First-principles data

DFT-r2SCAN gives In₂Al₅As₆Sb (space group R3m) (-1.5% equibiaxial strain in (0001)) an E_strain of 5.285 meV per atom and a direction-averaged in-plane stress σ_ip (positive for tension) of -2.272 GPa. GFN1-xTB (tight binding) predicts that AlAs (+0.75% equibiaxial strain in (001)) has an E_strain of 0.542 meV per atom and a direction-averaged in-plane stress σ_ip (positive for tension) of 0.544 GPa.